Computed values

Task: estimate the PET-MAD-S 1.6 (machine-learned potential) result for Ag6In8BiSb (space group Cm, no. 8).
Answer: shear modulus (Hill average) 6.23 GPa, Young's modulus (Hill average) 17.94 GPa, highest zone-centre vibration of the computed cell 151.5 cm⁻¹ and energy of mixing from Ag3In4Sb and Ag3In4Bi in the Pm structure -0.452 meV/atom

Task: estimate the SevenNet-l3i5 (machine-learned potential) result for In2Ga4As3P3 (space group Cm).
Answer: shear modulus (Hill average) 33.66 GPa, Young's modulus (Hill average) 85.00 GPa, highest zone-centre vibration of the computed cell 333.2 cm⁻¹, energy of mixing from InGa2P3 and InGa2As3 in the Cm structure -1.407 meV/atom, Poisson's ratio (Hill average) 0.263 and Vickers hardness (empirical estimate) 5.083 GPa